DFT-HSE06 run on hexagonal La2O3 [P-3m1], oxygen divacancy, charge +1, spin 1/2, on the O site with 6 La at a mean 2.73 Å and the O site with 4 La at a mean 2.39 Å, about Cs symmetry, nucleus: La with 6 O at 2.33 to 2.76 Å, 3.75 Å from the atom with the most spin (remark: hardly checked against measurements for such a metal; the orbital term is left out, and may be large; the isotropic part lacks core polarization) finished: smallest-magnitude principal value of the ¹³⁹La hyperfine tensor = -87.9 MHz, ¹³⁹La A-tensor principal component (intermediate in magnitude) = -95.9 MHz, eigenvalue of the ¹³⁹La hyperfine interaction tensor with the largest absolute value = -121 MHz